Computed values

K2 O8 S1 Se1 (No. 1); GGA-PBEsol; static dielectric constant: 5.6